First-principles data

- underdense amorphous InGaZnO4 of density 4.75 g/cm³, Zn atom (bonded to 3 O at 1.80 to 2.14 Å), defect-free, quenched sample 7: r²SCAN (remark: such values missed their lab check; a learned potential made the glass) ⁶⁷Zn quadrupolar coupling constant C_Q -51.5 MHz, electric field gradient asymmetry parameter 0.66